Calculations on neutral antisite Ge on the Ta sublattice (GeTa) in YTaGe in I4/mmm, tetragonal (30-atom host supercell, chemical potentials taken from the elemental phases) with WC (remark: doubtful: it includes the strain energy of another functional's geometry) yield an E_f of 0.06 eV.
Calculations on a CaZrP(100) slab in P4/nmm, tetragonal (10.2 Å thick) with rVV10 yield a workfunction of 3.60 eV.
With r2SCAN, we obtain for a neutral missing Pd atom (VPd) in TiPdNiGa in F4̄3m, cubic (32-atom host supercell, chemical potentials taken from the elemental phases) an E_f of 1.07 eV.
Calculations on a Pb-for-Cr substitution (PbCr) in PdCr₂Te₄ in I4₁/amd, tetragonal (site fraction 1/8) with PET-OMat-S (machine-learned potential) yield an energy of substitution of 0.48 eV.
With WC, we obtain for fluorite-type AuAl₂ a density of states within about 0.4 eV of the Fermi energy of 0.300 states/eV per atom.
With PBEsol, we obtain for a CuTeSe(001) slab in P2₁3, cubic (9.4 Å thick) a surface energy γ of 0.26 J/m2.
With PBEsol, we obtain for a Ti-for-Cd substitution (TiCd) in rocksalt CdS in Fm3̄m, cubic (site fraction 1/27) (remark: doubtful) an energy of substitution of -1.70 eV.
With PBEsol, we obtain for In3Al2P5 in C2/m a density of states within about 0.4 eV of the Fermi energy of 0.427 states/eV per atom.